{"compound": "In4AsP3", "space_group": "I-42m", "method": "r2SCAN", "high-frequency dielectric constant ε∞ (r2SCAN)": 10.25}
{"compound": "Sr2ZnO2Se", "space_group": "R3m", "method": "r2SCAN", "high-frequency dielectric constant ε∞ (r2SCAN)": 4.42}